Computed values

formula; system; method; remark; result
conversion of adsorbed HCOOH to adsorbed CHOH plus adsorbed oxygen on Ru(0001) covered beforehand by 2.9 TMM per nm²; 1.02 nm² cell, tmm: trimethylenemethane; RPBE//rev-vdW-DF2; "an adsorbed state may be short-lived; the barrier may be too high, as the path starts above the reactants' lowest state"; reverse barrier referenced to the products adsorbed separately 1.08 eV
the reaction NH3* → NH2* + H* on Ir(111) precovered with 1.9 hfac per nm²; 1.61 nm² cell, hfac: hexafluoroacetylacetonate; r2SCAN+rVV10//rev-vdW-DF2; "the same calculation in rev-vdW-DF2 missed its lab check on clean surfaces' barriers; the layer rearranges into a higher form than its reference, and a lower one may exist"; reverse barrier referenced to the products adsorbed separately 1.38 eV
splitting of surface-bound SiHCl3 into adsorbed SiHCl2 and one chlorine adatom on the silicon-terminated (10-12) face of TaSi2 precovered with 6.5 iodine atoms per square nanometer; 1.53 nm² cell; optB88-vdW//rev-vdW-DF2; "the same calculation in rev-vdW-DF2 missed its lab check on clean surfaces' barriers; the surface itself rearranges; the layer rearranges into a higher form than its reference, and a lower one may exist; an adsorbed state may be short-lived; the search may have missed a lower arrangement of the layer"; reverse barrier referenced to the products adsorbed separately 1.67 eV
the reaction SiH4* + F* → SiH3* + HF* on Si-terminated Mo3Si(110) precovered with 17.7 F per nm²; 1.35 nm² cell; optB88-vdW//rev-vdW-DF2; "the same calculation in rev-vdW-DF2 missed its lab check on clean surfaces' barriers; the surface itself rearranges; the layer rearranges into a higher form than its reference, and a lower one may exist; only an estimate, as no saddle converged"; reverse barrier referenced to the products adsorbed separately 1.25 eV
reaction Al(CH3)* → Al* + CH3* on Al/Rh-terminated RhAl(110) precovered with 5.9 Al(CH3) per nm²; 1.01 nm² cell; optB88-vdW//rev-vdW-DF2; "the same calculation in rev-vdW-DF2 missed its lab check on clean surfaces' barriers; the layer rearranges into a higher form than its reference, and a lower one may exist; the barrier may be too high, as the path starts above the reactants' lowest state; the saddle has no imaginary mode on a rigid slab"; reverse barrier referenced to the products adsorbed separately 0.16 eV
the reaction HCOOH* → COOH* + H* on Rh(211) precovered with 9.4 CO per nm²; 1.07 nm² cell; r2SCAN+rVV10//rev-vdW-DF2; "the same calculation in rev-vdW-DF2 missed its lab check on clean surfaces' barriers; the layer rearranges into a higher form than its reference, and a lower one may exist; the barrier may be too high, as the path starts above the reactants' lowest state; the slab's lower magnetic state isn't used"; reverse barrier referenced to the products adsorbed separately 0.97 eV
dissociation SiH3Cl* → SiH2Cl* + H* on the mixed Ru/Si-terminated RuSi(110) surface (CsCl structure) precovered with 3.1 PF3 per nm²; 0.97 nm² cell; optB88-vdW//rev-vdW-DF2; the same calculation in rev-vdW-DF2 missed its lab check on clean surfaces' barriers; "reverse barrier referenced to the products adsorbed separately 0.45 eV; transition-state energy relative to the gas-phase reactant -0.94 eV; transition-state destabilization relative to the clean surface, both energies referenced to the gas (positive = less stable) 0.22 eV"
CH3CHCH2(ad) → CH2CHCH2(ad) + H(ad) on Al/Co-terminated CoAl(110) precovered with AlCl at 6.6 × 10¹⁴ cm⁻²; 0.91 nm² cell; rev-vdW-DF2; "this method missed its lab check on clean surfaces' barriers; an adsorbed state may be short-lived; the layer rearranges into a higher form than its reference, and a lower one may exist"; reverse barrier referenced to the products adsorbed separately 0.94 eV
the reaction SiCl4* → SiCl3* + Cl* on Si-terminated PtSi(011) (axes b < a < c) precovered with 10.1 Pt per nm²; 1.58 nm² cell; rev-vdW-DF2; "this method missed its lab check on clean surfaces' barriers; the surface itself rearranges; an adsorbed state may be short-lived"; reverse barrier referenced to the products adsorbed separately 2.06 eV
dissociation of adsorbed SiH3CH3 into SiH2CH3* and H* on Si-terminated NbSi2(10-12) bearing 7.8 CH3 per nm²; 1.53 nm² cell; rev-vdW-DF2; "this method missed its lab check on clean surfaces' barriers; the surface itself rearranges; the layer rearranges into a higher form than its reference, and a lower one may exist; an adsorbed state may be short-lived; the barrier may be far too high, as the path may not begin at the reactant's lowest pose; may include a further rebuilding of the surface"; reverse barrier referenced to the products adsorbed separately 0.62 eV
elementary step Si2H6* → H* + SiH3SiH2* on an Si-terminated MnP-type RhSi(011) slab (lattice setting b < a < c) carrying 12.6 preadsorbed Si per nm²; 1.58 nm² cell; RPBE//rev-vdW-DF2; the search may have missed a lower arrangement of the layer; "reverse barrier referenced to the products adsorbed separately 1.16 eV; transition-state energy relative to the gas-phase reactant 0.61 eV"
dissociation of adsorbed Si3H8 into SiH3SiH2SiH2* and H* on Si-terminated NiSi2(111) bearing 1.7 PF3 per nm²; 1.15 nm² cell; RPBE//rev-vdW-DF2; "an adsorbed state may be short-lived; only an estimate, as no saddle converged"; reverse barrier referenced to the products adsorbed separately 1.56 eV